DFT results

At the PBEsol level, TcCo2Pt [Cmcm] shows an incompressibility of 277 GPa.

According to r²SCAN+rVV10, TeS2 [C2, No. 5] has a computed direct band gap of 1.67 eV.

According to r2SCAN, a (1 0 3)-oriented surface of PtAuZnGa3 [P4/nmm, No. 129] has a WF of 4.24 eV.

At the r2SCAN level, ZrTiCr2Ge2 [Pmn21, No. 31] shows an atomic volume of 16.3 Å^3/atom.

At the PBEsol level, Sc2WNiOs4B2 [P4/mbm, No. 127] shows a formation enthalpy of -0.48 eV atom⁻¹.

According to r²SCAN+rVV10, SrCaThTe4 [P2/m, No. 10] has a modulus of rigidity (G) of 18 GPa and a Young's modulus of elasticity of 44 GPa.

At the r2SCAN level, ZrSnGe [P21/m, No. 11] shows a total magnetic moment per atom of 0.00 Bohr magnetons per atom.

At the HSE06 level, InOsO4 [I41md] shows a formation enthalpy of -1.19 eV atom⁻¹.

According to r2SCAN, a (2 0 1)-oriented surface of Mn4Ir3Al4 [P4/mmm, No. 123] has a surface energy of 1.86 J m-2.

At the r2SCAN level, MgAl3O [P21/m, No. 11] shows a total magnetic moment per atom of 0.00 Bohr magnetons per atom.

At the r2SCAN level, NiGa2ZrN4 [Cm, No. 8] (remark: the magnetic order is undecided) shows a total magnetic moment per atom of 0.25 Bohr magnetons per atom.

According to r2SCAN, ZrCrGe [Pnma, No. 62] has a largest local moment of 2.97 μB, a magnetic polarization J of 0.00 T, a magnitude of the spin polarisation P at the Fermi energy of 0.00 % and an energetic preference for ferromagnetism over the lowest-lying alternative ordering of -210 meV per magnetic atom.

At the PBEsol+DMFT at 600 K with a fixed double counting, paramagnetic level, Fe3AlC [R-3m] (double counting: fixed, bands: pbesol, kelvin: 600) shows an energy gap from paramagnetic DMFT of 0.0 eV, a mass enhancement m*/m from DFT+DMFT of 2.45, a DMFT Sommerfeld coefficient per mole of formula units of 60.0 mJ/(mol K²), a DMFT long-time local moment along one axis in the paramagnetic state, maximum over sites of 0.92 μB and a largest instantaneous local magnetic moment along one axis from DMFT of 1.94 μB.

According to r2SCAN, FeCoAl3 [R3m, No. 160] has a formation enthalpy of -0.29 eV atom⁻¹.

At the r2SCAN level, Fe3Co2Rh3 [Cmmm] shows an atomic volume of 12.8 Å^3/atom.

At the r²SCAN+rVV10 level, ZrAu2AsP [P21/m, No. 11] shows a volumetric mass density of 11.07 g cm⁻³, an energy above the lowest-energy combination of other phases of 49 meV per atom, an E_coh per atom of 4.63 eV atom⁻¹ and a N(E_F) of 0.23 per eV per atom.

At the PBEsol level, the (001) surface of ScFe [I4/mcm] shows a surface energy of 1.31 J m-2.

At the r2SCAN level, ZnGeN2 [P3m1, No. 156] shows a volumetric mass density of 5.98 g cm⁻³, an E_coh per atom of 3.86 eV atom⁻¹ and a N(E_F) of 0.015 per eV per atom.

At the r²SCAN+U level, Gd2NiMnO6 double perovskite shows a formation enthalpy of -2.81 eV atom⁻¹.

According to r²SCAN+DMFT at 600 K, Ni2O3 [R-3, No. 148] (double counting: following, bands: r2scan, kelvin: 600) has a magnetic-ion contribution to the states at the poorer edge of the DMFT gap (0 if there is no gap or a wide band sets it) of 9 %.

According to r2SCAN, the (013) surface of ReCoB [Pnma] (no spin) has a surface energy of 3.12 J m-2.

According to r²SCAN+U, MnV2O4F2 [P42/mnm, No. 136] has a total magnetic moment per atom of 0.78 Bohr magnetons per atom.

According to r²SCANh, NaAgAl2S4 [Pc, No. 7] has a formation enthalpy of -1.19 eV atom⁻¹.

At the r²SCAN+rVV10 level, AuGaSiO5 [P21/c, No. 14] shows an atomic volume of 11.6 Å^3/atom.

According to r²SCAN+rVV10, CrMnAsF [Pmmn, No. 59] has a formation enthalpy of -1.11 eV atom⁻¹.

At the r²SCAN+rVV10 level, Hg2PoS [F-43m] shows a total magnetic moment per atom of 0.00 Bohr magnetons per atom.

At the r²SCAN+U level, BaAg2MnO6 [P-1, No. 2] shows a computed direct band gap of 0.80 eV.

At the r2SCAN level, LiSr2FeN2 [P42/mnm, No. 136] shows an atomic volume of 18.2 Å^3/atom.

At the r2SCAN level, knebelite (MnFeSiO4) shows an incompressibility of 137 GPa.

According to r2SCAN, TiMoC2 [R-3m, No. 166] has a volumetric mass density of 6.78 g cm⁻³, an energy above the lowest-energy combination of other phases of 108 meV per atom, an E_coh per atom of 6.91 eV atom⁻¹ and a N(E_F) of 0.08 per eV per atom.

At the r²SCAN+rVV10 level, BiPtTiO6 [Pna21, No. 33] shows a total magnetic moment per atom of 0.08 Bohr magnetons per atom.

According to r2SCAN, a (1 0 0)-oriented surface of Nb2VCrAs4 [P2/m, No. 10] has a surface energy of 1.25 J m-2.